Computed values

Q: What does HSE06 on r2SCAN geometries give for an O atom (neighbours Ga at 1.88 Å (which has 4 O), Ga at 1.98 Å (5 O), Ga at 2.10 Å (5 O), Ga at 2.23 Å (6 O); H at 2.25 Å; 2.25 Å from the defect) at interstitial H (charge 0; as H on metal; nearest metals Ga at 2.1 Å, Ga at 2.2 Å, Ga at 2.9 Å, Ga at 2.9 Å and In at 3.1 Å) in amorphous In-Ga oxide (In:Ga = 1:5) (remark: a learned potential made the glass; the structure isn't a minimum in HSE06; this form is never the stable one in HSE06)?
A: The ¹⁷O a_iso is -28.6 MHz, the ¹⁷O hyperfine principal value (smallest in magnitude) is -14.6 MHz, the principal ¹⁷O HFCC (middle in magnitude) is -14.9 MHz and the oxygen-17 principal hyperfine parameter A of largest magnitude is -56.1 MHz.

Q: What does DFT (r2SCAN) give for the N-Ga pair (N_{O}–Ga_{Zn}) in InGaZnO4 in P2/m (chemically ordered cations, lowest-energy relaxed structure in each charge state) (remark: its two charges lie on unlike sites or axes; not checked against measurements)?
A: The donor level (+1/0) above Ev is 0.56 eV, the pressure coefficient of ε(+1/0) − EV is -21 meV/GPa and the pressure coefficient of the energy separation from the (+1/0) level up to the CBM is 40 meV/GPa.

Q: What does r2SCAN with half a core hole give for an O atom (neighbours Ga at 1.86 Å (which has 4 O), Zn at 2.03 Å (4 O), Zn at 2.07 Å (4 O), In at 2.30 Å (4 O); 2.62 Å from the defect) at an O vacancy (charge 0; the missing O was bonded to 1 In, 1 Ga and 2 Zn; nearest metals Ga at 1.6 Å, In at 1.7 Å, Zn at 2.4 Å, Zn at 2.5 Å and Zn at 3.5 Å) in amorphous oxide with a metal composition of In:Ga:Zn = 4:1:1 (broadening of 1 eV, energy axis shifted so the ZnO peak matches experiment) (remark: not checked against measurements; a learned potential made the glass)?
A: The absorption cross-section at the only O K-edge peak is 1.21 Mb.

Q: What does PBE0-D3(BJ)//ωB97X-D3(BJ) give for the gas-phase dissociative ionization e⁻ + Mo(PhEt)(CO) → Mo(CO) + PhEt⁺ + 2 e⁻ (PhEt: ethylbenzene) (remark: not checked against measurements; the double hybrid and the other functionals disagree)?
A: The 0 K thermochemical threshold energy is 11.15 eV.

Q: What does RPBE//rev-vdW-DF2 give for AlCl* + H* -> Al* + HCl* on IrAl(110) (Al/Ir termination) (remark: this method puts whole depositions too far uphill)?
A: The ΔE_rxn (species adsorbed separately) is 2.47 eV.

Task: estimate the B3LYP-D4/C-PCM with no outer waters result for [MoO2(H2PO4)2(OH)(H2O)]⁻ in aqueous solution (distorted octahedral, singlet, ligand bound by 2 phosphoryl O, protonated at phosphoryl O ×4; ligand, in any protonation state: phosphate).
Answer: largest harmonic vibrational wave number ν̃ 3800 1/cm

Task: estimate the LAK on r2SCAN geometries result for an O atom (neighbours In at 2.09 Å (which has 4 O), In at 2.15 Å (6 O), In at 2.16 Å (3 O); 2.3 Å from the defect) at an O vacancy (charge 0; the missing O was bonded to 2 In and 2 Zn; nearest metals In at 1.7 Å, Zn at 2.2 Å, In at 2.4 Å, Zn at 2.6 Å and Zn at 3.3 Å) in a-InZnO (In:Zn = 2:1) (remark: such values missed their lab check; a learned potential made the glass).
Answer: NQCC C_Q for ¹⁷O 4.93 MHz and asymmetry ηQ of the quadrupole coupling tensor 0.14

Q: What does scalar-relativistic r2SCAN give for the Be–Ru pair (neutral atoms, isolated) (lowest electronic state identified)?
A: The energy of the highest occupied orbital at an internuclear distance of 0.9 Å is -3.93 eV, the energy of the highest occupied orbital at an internuclear distance of 1 Å is -3.73 eV, the energy of the highest occupied orbital at an internuclear distance of 1.1 Å is -4.74 eV, the energy of the highest occupied orbital at an internuclear distance of 1.2 Å is -4.98 eV, the energy of the highest occupied orbital at an internuclear distance of 1.3 Å is -5.18 eV and the energy of the highest occupied orbital at an internuclear distance of 1.4 Å is -5.17 eV.

Q: What does r2SCAN ΔSCF give for an O atom (of a hydroxyl; neighbours Zn at 1.89 Å (which has 4 O), Zn at 2.04 Å (5 O), In at 2.30 Å (6 O); H at 0.970 Å; 0.97 Å from the defect) at interstitial H (charge +1; as a hydroxyl; nearest metals Zn at 2.3 Å, Zn at 2.4 Å, Ga at 2.5 Å, In at 2.9 Å and In at 2.9 Å) in amorphous oxide with a metal composition of In:Ga:Zn = 2:1:3 (remark: a learned potential made the glass; without the cell's charged background, about 0.2 eV higher per unit of positive charge)?
A: The oxygen 1s core-level binding energy minus its mean value in the film without defects is 1.53 eV.

Task: estimate the DFT-PBEsol result for wz-GaN:Li,Ta with 12.5% Li and 12.5% Ta as percentages of all cation sites (zero stress, one Ga36Li6Ta6N48 special quasirandom structure (SQS)) (remark: not checked against measurements).
Answer: a-axis lattice constant 3.252 Å and lattice parameter c 5.095 Å

Q: What does DFT-PBEsol give for rutile TiO2 with 2 Al for Ti and 1 O vacancy in 16 formula units (lowest arrangement found, (100) film at -1% biaxial strain, space group Cm, the ideal rutile cell's axes) (remark: not checked against measurements; the rutile cell can't hold a distortion that may lower it; the cell is polar, so this may be a frozen ferroelectric's response; undoped rutile TiO2 comes out much too soft; includes local shifts around the defects)?
A: The P_ionic from formal oxidation states is 7.9 μC cm⁻².

Task: estimate the HSE06 on r2SCAN geometries result for a Zn atom (bonded to 5 O; 3.95 Å from the defect) at an O vacancy (charge +2; the missing O was bonded to 1 In and 2 Ga; nearest metals Ga at 2.2 Å, In at 2.6 Å, Ga at 3.0 Å, Zn at 3.4 Å and In at 3.5 Å) in amorphous oxide with a metal composition of In:Ga:Zn = 1:3:2 (remark: such values missed their lab check; a learned potential made the glass; includes a lasting rearrangement of the glass).
Answer: C_Q (e²qQ/h) of ⁶⁷Zn -26.5 MHz

Q: What does r2SCAN+rVV10 give for the reaction Mo(cht)(CO)3 → Mo(cht)(CO)2* + CO* (Mo(cht)(CO)3 = tricarbonyl(cycloheptatriene)molybdenum) at a full inhibitor layer of (dimethylamino)trimethylsilane (bound by SiMe3(NMe2) → SiC5H14N* + ½ H2; 2.0 per nm²), less one molecule per cell, on bare Mo(110) (1.54 nm² cell) (remark: not checked against measurements; from a constrained structure, not a true saddle)?
A: The ΔE‡ relative to the separated reactants is -5.80 eV, the reaction barrier from the adsorbed state is 0.01 eV and the change in transition-state energy due to the inhibitor (inhibited − uninhibited, most favorable site on each) is -0.20 eV.

Task: estimate the RPBE//rev-vdW-DF2 result for CH2CHO* + O* -> CHCHO* + OH* on W (110) (remark: not checked against measurements).
Answer: ΔE_rxn (species adsorbed separately) 0.78 eV

Task: estimate the r2SCAN+rVV10 result for a freestanding ZrO2 membrane with (011) faces and 8 cation layers, derived from the polar oIII polymorph (Pca2_1) (c as the polar axis, uptake of 4 H2O per surface plus transfer of 1 H⁺ from the positive to the negative surface, cell area 38 Å²) (remark: not checked against measurements).
Answer: out-of-plane distance between metal-ion layers 7 and 8, numbered from the positively poled face 1.723 Å

Task: estimate the DFT (r2SCAN) result for Hf0.5Zr0.5O2 in the tetragonal P42/nmc phase with 6.25% aluminum and 6.25% tantalum substitution on the cation sublattice (zero stress, one Hf14Zr14Al2Ta2O64 special quasirandom structure (SQS)) (remark: the same calculation in r2SCAN+rVV10 missed its lab check; the tetragonal cell is distorted, and is tetragonal only on average).
Answer: ΔE relative to the polar Pca2_1 phase 12.0 meV per formula unit

Task: estimate the ωB97X-D3(BJ) result for gaseous MoH3⁺ (quintet, rearranged, cation of: molybdenum trihydride).
Answer: minimum Mo-H distance 1.665 Å

Task: estimate the RPBE//rev-vdW-DF2 result for the reaction Ni(dmap)* → Ni(CH3N(CH3)CH2C(CH3)O)* + H* on Si-terminated NiSi2(111) (dmap: 1-dimethylamino-2-propoxide) (remark: this method puts whole depositions too far uphill).
Answer: ΔE_rxn (species adsorbed separately) 0.79 eV

Task: estimate the DFT-PBEsol result for the band of the Hf-Cl stretch of Cl bonded to Hf (the lower in wavenumber of 2 such; 2 modes per cell) at the reacting site after the step HfCl4 → HfCl3* + Cl* on bare GaAs(110) (A_cell = 1.4 nm²) (remark: the product may have lower forms).
Answer: harmonic band position averaged over modes with intensities as weights 360 1/cm

Q: What does r2SCAN+rVV10 give for the tetragonal (P42/nmc) phase of ZrO2 doped with Sb on 18.8% of cation sites, with 4.69% of the O sites vacant for charge compensation (zero stress, one Zr26Sb6O61 special quasirandom structure (SQS)) (remark: the tetragonal cell is distorted, and is tetragonal only on average)?
A: The V/N_cation is 34.65 Å³.

Q: What does HSE06 on r2SCAN+rVV10 geometries give for a free-standing (011) slab of monoclinic (P21/c) HfO2 with 8 cation layers (37 Å² surface cell, 3 O swapped for NH on each of the top and bottom faces) (remark: not checked against measurements; sensitive to the arrangement of H)?
A: The vacuum-level difference ΔE_vac between the two sides (absolute value) is 0.01 eV and the ΔIP vs. bare film (bulk VBM reference, mean of both surfaces) is -0.82 eV.

Q: What does hybrid DFT (HSE06) give for an As dopant on a N site (As_{N}) in ordered In0.125Al0.875N in Cm (ordered alloy, Wyckoff position 2a, coordinated by 4 Al at an average distance of 1.94 Å) (remark: a charge may not be stable; an unsure finite-size correction; the host's gap may be too narrow)?
A: The transition level (+6/+2) above Ev is 0.06 eV and the transition level (+6/+2) below Ec is 4.49 eV.

Task: estimate the transition-state theory on optB88-vdW//r2SCAN+rVV10 result for the reaction O-H* + Si3H8 → O-SiH(SiH3)2* + H2 on methylated a-SiO2 slab modeling SiOCH, bearing 2.8 Si-CH3 groups and 1.4 OH groups per nm² (A = 1.45 nm², P = 10 Pa) (remark: not checked against measurements; one patch of a glass that a learned potential made; the slab may have a lower form).
Answer: log10 of the first-order rate constant for desorption of the gaseous product in s⁻¹ at 250 °C 12.5

Q: What does PBEsol ΔSCF on r2SCAN geometries give for a Hf atom (bonded to 8 O at 2.08 to 2.38 Å; 3.2 Å into the monoclinic HfO2(010) from the electrode's outer plane) in a stack of TiN(001)/monoclinic HfO2(010)/TiN(001) capacitor with excess oxygen (7.5 atoms/nm²) (remark: atoms' shifts narrowly missed their lab check; one small model of the interface; the oxide's binding energies are probably too high)?
A: The EB^F(Hf 4f, solid) − EB^V(Hf 4f, HfF4 gas) is -8.52 eV.